{"formula": "amorphous InGaZnO4 cooled from the melt at 270 K/ps", "case": "Zn atom (bonded to 4 O; 2.40 Å from the defect) at interstitial H (charge -1; as a hydroxyl; nearest metals Zn at 2.4 Å, Ga at 2.4 Å, Ga at 2.5 Å, In at 2.7 Å and Zn at 2.7 Å)", "xc": "r²SCAN", "remark": "such values missed their lab check; a learned potential made the glass; the structure isn't a minimum in HSE06; it may ionize in a larger cell; metals trap two of the electrons, and in HSE06 such forms are almost never as stable as charge +1", "QCC C_Q for Zn-67 [MHz]": -14.8, "asymmetry parameter η of the electric field gradient tensor": 0.86}
{"formula": "aqueous species HfCl3(OH)3²⁻", "case": "singlet state, octahedral geometry", "xc": "ωB97M-V/SMD//B3LYP-D4 with no outer waters", "IAO charge on Hf [e]": 1.42, "mean partial charge per chlorine ligand in the intrinsic atomic orbital basis [e]": -0.63, "IAO group charge averaged over the hydroxide ligands [e]": -0.51, "intrinsic atomic orbital (IAO) charge of the most positive hydrogen [e]": 0.385}